DFT results

Calculations on CaPb2MoO6 in C2/m with MS-PBEl (remark: doubtful) yield an orientationally averaged effective hole mass (harmonic average) of 0.792 m_e.
Calculations on rhombohedral Li4SrAs2 in R-3m with BEEF-vdW yield an orientationally averaged effective hole mass (harmonic average) of 0.362 m_e.
Calculations on CsNaSe in P-6m2 with GGA-PBEsol yield an orientationally averaged effective hole mass (harmonic average) of 0.643 m_e, a Hill-averaged shear modulus G_H of 9.14 GPa, a Young's modulus (Voigt–Reuss–Hill average) of 23.47 GPa, a C11 of 39.23 GPa and a C12 of 20.20 GPa.
Calculations on monoclinic ordered CuAlS1.5Te0.5 in C2 with r²SCAN yield an orientationally averaged effective hole mass (harmonic average) of 0.552 m_e.
With r²SCAN, we obtain for orthorhombic ordered Li0.5Na0.5NbO3 in Pmm2 (remark: doubtful) an orientationally averaged effective hole mass (harmonic average) of 1.756 m_e.
With GGA-PBEsol, we obtain for orthorhombic ordered In0.4Al0.6P0.8As0.2 in Imm2 an orientationally averaged effective hole mass (harmonic average) of 0.390 m_e, a Hill-averaged shear modulus G_H of 38.57 GPa, a Young's modulus (Voigt–Reuss–Hill average) of 98.90 GPa, a ν_H of 0.282, a hardness (Vickers, empirical estimate) of 5.824 GPa and an aggregate compressional wave velocity V_P of 5.841 km/s.
Calculations on orthorhombic Cd5MgS4Te2 in Pmm2 with r²SCAN yield an orientationally averaged effective hole mass (harmonic average) of 0.360 m_e and a maximum zone-centre phonon frequency ω_max of the modelled cell of 331.0 cm-1.
Calculations on trigonal Cd5HgTe6 in P3m1 with DFT-LDA yield an orientationally averaged effective hole mass (harmonic average) of 0.103 m_e.
Calculations on TaRuAs in F-43m with GGA-PBEsol yield an orientationally averaged effective hole mass (harmonic average) of 0.623 m_e, a Hill-averaged shear modulus G_H of 70.63 GPa, a Young's modulus (Voigt–Reuss–Hill average) of 190.4 GPa, a C11 of 282.6 GPa and a C12 of 172.0 GPa.
With AM05, we obtain for rhombohedral MgGa2HfO6 in R3 (remark: doubtful) an orientationally averaged effective hole mass (harmonic average) of 2.271 m_e.
Calculations on orthorhombic SrCaZnBiAs in Cmc2_1 with r²SCAN yield an orientationally averaged effective hole mass (harmonic average) of 0.133 m_e, a maximum zone-centre phonon frequency ω_max of the modelled cell of 243.7 cm-1 and an E_mix (ref. SrCaZnAs2 and SrCaZnBi2, both Cmc21) of 0.716 meV atom⁻¹.
With r²SCAN, we obtain for rhombohedral CsYSeTe in R3m (remark: doubtful) an orientationally averaged effective hole mass (harmonic average) of 0.494 m_e.
With BEEF-vdW, we obtain for orthorhombic CaZn5O6 in C222 an orientationally averaged effective hole mass (harmonic average) of 1.077 m_e.
Calculations on tetragonal AgScSe2 in I-42d with r²SCAN (remark: doubtful) yield an orientationally averaged effective hole mass (harmonic average) of 1.426 m_e.
With GGA-PBEsol, we obtain for ScAgZrS4 in Imma an orientationally averaged effective hole mass (harmonic average) of 0.318 m_e, a Hill-averaged shear modulus G_H of 24.71 GPa, a Young's modulus (Voigt–Reuss–Hill average) of 67.21 GPa, a ν_H of 0.360 and an aggregate compressional wave velocity V_P of 5.214 km/s.
Calculations on monoclinic LuAsS2 in Cm with r²SCAN yield an orientationally averaged effective hole mass (harmonic average) of 0.963 m_e, a Hill-averaged shear modulus G_H of 16.12 GPa, a Young's modulus (Voigt–Reuss–Hill average) of 40.82 GPa, a ν_H of 0.266 and an aggregate compressional wave velocity V_P of 3.183 km/s.